{"compound": "the gas-phase dissociation RhClBr2⁺ → RhBr2 + Cl⁺", "method": "ωB97M-V//ωB97X-D3(BJ)", "remark": "not checked against measurements; a ground state's spin is unsure; the ion may have a lower form", "reaction energy for dissociation at 0 K [eV]": 5.21}